According to CHGNet 0.3.0 (machine-learned potential), hexagonal Co3 Si1 U2(10-10) [P63/mmc] (13.1 Å thick film) has a surface energy of 1.32 J/m2.
According to PBEsol, orthorhombic Mg1 O3 V1(110) [Cmcm] (14.0 Å thick film) has an ionization potential of 3.88 eV.